Computed values

Q: What does hybrid DFT (HSE06) give for Zr$_2$TiGeO$_8$ in Imm2?
A: The lattice constant a is 6.607 Å, the lattice constant b is 6.624 Å, the lattice constant c is 6.178 Å, the density is 5.294 g/cm³, the mean distance to the nearest neighbour is 1.932 Å and the shortest distance between two atoms is 1.868 Å.